First-principles data

A C atom (bonded to O and Ru, and to 3 Ru of the surface; one of 2 alike) of intact adsorbed RuCpEt(CO)2 on Ru(0001), with a quarter layer of O in hcp hollows (2×2) (coverage 0.99 per nm²) was studied in PBEsol ΔSCF on r2SCAN+rVV10 geometries (remark: not checked against measurements; at best metastable, as a reacted form is lower), where its core-level C 1s binding-energy shift (relative to C bonded to O and Ru in gaseous RuCpEt(CO)2, after adding the adsorbate-free surface's work function) equals -1.72 eV.
A C atom (in C2H6Al; bonded to 3 H and Al, and to Al of the surface) of reacted AlMe3 (split into C2H6Al (on Al and O) and CH3 (on Al)) on clean surface of Al2O3 in the amorphous phase (areal coverage of 0.90 per square nanometer) was studied in r2SCAN ΔSCF on r2SCAN+rVV10 geometries (remark: not checked against measurements; one small patch, and a learned potential made the glass; other products may be lower), where its ΔE_B(C 1s) relative to gaseous Me3Al (reference C bound to 3 H and Al) equals 1.15 eV, its C 1s XPS binding energy shift due to initial-state effects, relative to C attached to 3 H and Al in trimethylaluminum (TMA) vapor equals 2.06 eV and its final-state (screening) part of the C 1s shift (relative to C bonded to 3 H and Al in gaseous AlMe3) equals -0.91 eV.